Computed values

r²SCAN gives Si at an interstitial site in rhombohedral LiNbO$_{3}$ (space group R3c, No. 161) (remark: the guest may have taken a host atom's site) a Bader charge of the Si atom in charge state +4 of 3.32 e.